Task: estimate the DFT-LDA result for rhombohedral Pb4CdS5 (R-3m).
Answer: calculated band gap 0.55 eV

Task: estimate the r²SCAN+D3(BJ)-ATM result for orthorhombic Ce2O2Cl5 (Cmmm) (-2.25% (010) biaxial strain, out-of-plane dimension fixed).
Answer: calculated band gap 0.00 eV

Q: What does r²SCAN give for hexagonal Sc3As2Se (P6_3/mmc) (+1.5% [0001] uniaxial strain)?
A: The calculated band gap is 0.00 eV.

Q: What does HSE06+D3(BJ) give for 1T-silicon ditelluride (-2.4% [1-100] uniaxial strain)?
A: The calculated band gap is 0.00 eV.